Computed values

Q: What does mBEEF give for BaAlF₆ [Fm-3m]?
A: The energy of formation is -3.38 eV per atom.